DFT results

Crystal & System & Method & Remark & Energy relative to AbC AcB stacking [meV per unit cell] & Interlayer spacing between the facing atomic planes [Å] & Electrostatic potential step (vacuum above minus below) [mV] & Interlayer shear mode of rigid layers [cm-1] & Interlayer breathing mode of rigid layers [cm-1] \\
\hline
an antiparallel bilayer of CdI2-type ZnCl2 on HfS2 in AbC BaC stacking & sites lettered from the bottom, anions in capitals, strained to a common lattice & DFT-LDA & not checked against measurements & 11.69 & 2.988 & 64.9 & 13.2 & 33.8 \\